Simulation summary

At the BEEF-vdW on rev-vdW-DF2 geometries level, an ordered monolayer of the carboxylic acid C9H18O2 (R-COOH → RCOO* + ½ H2, R = octyl) on unmodified aluminum (111) (4.15 molecules per nm², 2 per cell) (remark: this kind of calculation missed its lab check; such changes were mostly too negative; a thicker slab binds a little more weakly) shows an overlayer-induced change in work function ΔW of -1.58 eV.
According to optB88-vdW on rev-vdW-DF2 geometries, an ordered monolayer of the aminosilane C16H34F3NSi (O-H* + R-SiMe2(NMe2) → O-SiMe2R* + HNMe2, R = 12,12,12-trifluorododecyl) on surface-hydroxylated alpha-Al2O3(0001) with bridged OH groups at an areal density of 15.3 nm⁻² (2.56 molecules per nm², 2 per cell) (remark: this kind of calculation missed its lab check; such changes were mostly too negative) has a coating-induced vacuum level shift without band bending of 1.76 eV.
According to rev-vdW-DF2, an ordered monolayer of the phosphonic acid C6H7O3P (R-PO(OH)2 → RPO3H* + ½ H2, R = phenyl) on bare Ag(111) (3.47 molecules per nm², 1 per cell) (remark: this kind of calculation missed its lab check; such changes were mostly too negative) has an overlayer-induced change in work function ΔW of -0.72 eV.
According to r2SCAN+rVV10 on rev-vdW-DF2 geometries, an ordered monolayer of the sulfonic acid C4H10O3S (R-SO3H → RSO3* + H*, R = butyl, H* on a surface anion) on pristine AlN(10-10) (4.32 molecules per nm², 2 per cell) (remark: this kind of calculation missed its lab check; such changes were mostly too negative) has a coating-induced vacuum level shift without band bending of -0.18 eV.
At the r2SCAN+rVV10 on rev-vdW-DF2 geometries level, an ordered monolayer of the phosphonic acid C6H7O3P (R-PO(OH)2 → RPO3* + H2, R = phenyl) on bare Ni(111) (3.21 molecules per nm², 1 per cell) (remark: this kind of calculation missed its lab check; such changes were mostly too negative) shows an overlayer-induced change in work function ΔW of -1.07 eV.
At the BEEF-vdW on rev-vdW-DF2 geometries level, an ordered monolayer of the carboxylic acid C7H5F9O2 (R-COOH → RCOO* + ½ H2, R = 1H,1H,2H,2H-perfluorohexyl) on bare Cu(100) (2.25 molecules per nm², 1 per cell) (remark: this kind of calculation missed its lab check; such changes were mostly too negative) shows an overlayer-induced change in work function ΔW of 0.11 eV.